Calculated properties

Q: What does PBEsol give for a sheet of TiSe2 (-0.5% biaxial strain in its plane)?
A: The work function φ is 5.34 eV.

Q: What does PBE give for a freestanding sheet of NbWSe3S (+0.8% equibiaxial in-plane strain)?
A: The work function φ is 5.45 eV.

Q: What does rev-vdW-DF2 give for a freestanding sheet of HfSnSe2Te2 (remark: doubtful)?
A: The work function φ is 5.30 eV.

Task: estimate the PBE result for a freestanding sheet of In2PbGeI2 (remark: doubtful).
Answer: work function φ 4.84 eV

Task: estimate the revPBE result for a freestanding sheet of WHfTe4 (remark: doubtful).
Answer: work function φ 4.97 eV

Q: What does PBE give for a freestanding sheet of MoSnSe4?
A: The work function φ is 5.19 eV.

Q: What does PBEsol give for a freestanding sheet of WMo3SeTe7 (remark: doubtful)?
A: The work function φ is 4.54 eV.

Q: What does PBE give for a freestanding sheet of C?
A: The work function φ is 4.25 eV.

Q: What does PBE give for a sheet of Re2SSe3 (on the lattice of W2SSe3) (remark: doubtful)?
A: The work function φ is 4.36 eV.

Task: estimate the PBE result for a freestanding sheet of HfTe2.
Answer: work function φ 4.75 eV

Q: What does optB88-vdW give for a freestanding sheet of CoCrS2I2 (remark: doubtful)?
A: The work function φ is 5.38 eV.

Q: What does r2SCAN give for a freestanding sheet of MoReSe4?
A: The work function φ is 4.47 eV.

Task: estimate the r2SCAN result for a freestanding sheet of WReSSe3 (remark: doubtful).
Answer: work function φ 4.20 eV

Task: estimate the r2SCAN+rVV10 result for a freestanding sheet of VGe2As (remark: doubtful).
Answer: work function φ 4.61 eV

Q: What does PBE give for a freestanding sheet of MoReS4 (-1.2% equibiaxial in-plane strain)?
A: The work function φ is 4.52 eV.

Q: What does r2SCAN give for a sheet of NbWMoS6?
A: The work function φ is 5.98 eV.